Q: What does r²SCAN give for BeCdGe₂P₄ (I4̄, #82)?
A: The phonon free energy at 50 K is 50 meV/atom, the phonon free energy at 100 K is 48 meV/atom, the phonon free energy at 200 K is 36 meV/atom, the phonon free energy at 298 K is 14 meV/atom, the phonon free energy at 600 K is -90 meV/atom and the phonon free energy at 1000 K is -285 meV/atom.

Q: What does r²SCAN+rVV10 give for silver cadmium gallium telluride (AgCd₂GaTe₄) (I4̄2m, #121)?
A: The phonon free energy at 50 K is 18 meV/atom, the phonon free energy at 100 K is 10 meV/atom, the phonon free energy at 200 K is -21 meV/atom, the phonon free energy at 298 K is -63 meV/atom, the phonon free energy at 600 K is -237 meV/atom and the phonon free energy at 1000 K is -528 meV/atom.